1. GaAlSrB2O7 [R3, No. 146]: DFT (r2SCAN) (remark: doubtful: the cell and its end members may not have kept one structure) energy of mixing from SrGa2B2O7 and SrAl2B2O7 in the R32 structure -1.533 meV/atom